Computed values

Hf2NbV6 (I4_1/amd), non-spin-polarized / DFT (PBE) / volume 15.9 Å³/atom
Si6C8N3F15 (P-3) / r²SCAN+rVV10 / volume 12.2 Å³/atom
Mn4VO5 (Immm) / r²SCAN+U / volume 10.8 Å³/atom
Cs2LuIO6 (Fm-3m) / r²SCAN+rVV10 / density 7.42 g/cm³ / cohesive energy 4.23 eV/atom
CaCu2O2 (I4_1/amd) / r2SCAN meta-GGA / bulk modulus 92 GPa
TaRe (Pm-3m), non-spin-polarized / r2SCAN meta-GGA / volume 16.2 Å³/atom
EuTiNbO6 (P2_12_12_1) / r2SCAN meta-GGA / volume 12.1 Å³/atom
cesium manganese bromide (P6_3/mmc) / HSE06 hybrid DFT / narrowing of the HSE06 gap on aligning the spins 1.12 eV / HSE06 gap with parallel spins 3.65 eV
KOs(PO4)2 (C2/m) / HSE06 hybrid DFT / calculated band gap 2.43 eV
Dy2RhHg (Fm-3m) / r2SCAN meta-GGA / density 11.71 g/cm³ / energy above competing phases 72 meV/atom / states at Fermi level 0.60 per eV per atom
Ba2MgPoO6 (Fm-3m) / HSE06 hybrid DFT / calculated least direct gap 2.02 eV
CsPdF5 (P-1) / r²SCAN+rVV10 / bulk modulus 25 GPa
La2Th2GeS5 (Pmn2_1) / DFT (PBE) / density 6.49 g/cm³ / energy above competing phases 102 meV/atom / cohesive energy 5.82 eV/atom / states at Fermi level 0.27 per eV per atom
U3B2C3 (Cmmm) / r2SCAN meta-GGA / largest atomic moment 1.37 μB / magnetisation 0.00 T / size of the spin polarisation at Fermi level 0.0 % / lead of parallel spins over the best other order -11 meV per magnetic atom
HfCl2F2 (I4/mmm) / r²SCAN+rVV10 / density 4.01 g/cm³ / cohesive energy 5.26 eV/atom
Pt2Te3Se (P-3m1) / r²SCAN+rVV10 / density 9.79 g/cm³ / energy above competing phases 21 meV/atom / cohesive energy 4.15 eV/atom / states at Fermi level 0.39 per eV per atom